DFT results

HSE06 on r²SCAN geometries gives an O atom (bonded to 2 In and 1 Ga; to 3 In and 1 Ga without the defect; 3.09 Å from the defect) at interstitial H (charge -1; as a hydroxyl; nearest metals Ga at 2.7 Å, Zn at 2.7 Å, In at 2.8 Å, In at 3.0 Å and In at 3.2 Å) in amorphous phase of In-Ga-Zn-O with 10:1:1 cation stoichiometry (remark: such values missed their lab check; a learned potential made the glass; it may ionize in a larger cell; metals trap two of the electrons, and in HSE06 such forms are almost never as stable as charge +1; includes a lasting rearrangement of the glass) a ¹⁷O quadrupolar coupling constant C_Q of 5.72 MHz.

LAK on r²SCAN geometries predicts that an O atom (bonded to 3 In; to 4 In without the defect; 3.37 Å from the defect) at an O vacancy (charge +2; the missing O was bonded to 4 In; nearest metals In at 2.5 Å, In at 2.5 Å, In at 2.5 Å, In at 2.7 Å and In at 3.5 Å) in In₂O₃ in the amorphous state (remark: such values missed their lab check; a learned potential made the glass) has a ¹⁷O quadrupolar coupling constant C_Q of 4.84 MHz.

PBEsol gives a supported Ni_5 cluster on bare RuO₂(110) (most favorable adsorption geometry found, cluster unreacted with the surface) (remark: the same calculation in r2SCAN+rVV10 missed its lab check; includes a change of the slab's own moment; the program warned about an electronic state; the slab's magnetism may be an artefact) a reaction energy for cluster(N) → cluster(N−1) + isolated adatom, all adsorbed of 1.16 eV.

r²SCAN+rVV10 predicts that the 6-cation-layer CeO₂(111) slab (fluorite, Fm-3m) in vacuum (surface cell: 1 × 2, adsorbates: none) (remark: this method missed its lab check) has a relative change in interlayer spacing from the bulk value for cation layers 1 and 2 (layer 1 at the surface, mean of the two faces) of -0.7 %, a relative change in interlayer spacing from the bulk value for cation layers 2 and 3 (layer 1 at the surface, mean of the two faces) of 0.0 % and a relative change in interlayer spacing from the bulk value for cation layers 3 and 4 (layer 1 at the surface, mean of the two faces) of 0.0 %.

r2SCAN predicts that an O atom (bonded to 3 In and 1 Ga at 1.89 to 2.43 Å) in amorphous phase of In-Ga-Zn-O with 2:1:3 cation stoichiometry (defect-free, melt-quenched sample 4) (remark: such values missed their lab check; a learned potential made the glass) has a ¹⁷O quadrupolar coupling constant C_Q of 3.41 MHz and an asymmetry parameter η of the electric field gradient tensor of 0.82.

PBEsol molecular dynamics predicts that one impact of a neutral 4 eV Xe atom on bare Pt(111) surface (impact at 45° to the surface normal on a slab at 0 K, incoming line at perpendicular distances of 0.89 and 1.11 Å from two uppermost Pt atoms) (remark: not checked against measurements; one trajectory, not a mean) has a Xe kinetic energy after reflection of 1.90 eV and a ratio of outgoing to incoming kinetic energy for scattered xenon of 47.4 %.

r²SCAN ΔSCF on HSE06 geometries gives a Si atom (bonded to 4 O at 1.61 to 1.64 Å; 3.5 Å from the defect's centre; 2.4 Å into the amorphous SiO2 from the interface) at interstitial H (charge +1; 2.0 Å into the amorphous SiO2 from the interface) in a stack of a-ZrO₂ on a-SiO₂ (remark: atoms' shifts narrowly missed their lab check; one small model of the interface; the frozen core made Si's shifts 12% too large in test molecules) an EB − ⟨EB⟩ for Si 2p (average taken inside the amorphous SiO₂ without the defect) of -0.02 eV.

HSE06-D3(BJ)//r²SCAN+rVV10 gives the etch step (*Si)(*SiH)2Si• + C2F6(g) → (*Si)(*SiH)2SiF + CF3(CF2)(g) (the dangling bond taking F from C2F6) on H-Si(110) surface with each top Si atom singly terminated (in-plane cell area of 1.25 nm²) (remark: not checked against measurements) a ΔE_ads prior to reaction (< 0 when bound) of -0.16 eV, a reaction energy ΔEr (free reactants → free products) of -0.35 eV, an energy of the adsorbed products relative to the separated reactants of -0.55 eV and a desorption energy E_des of the volatile product of 0.20 eV.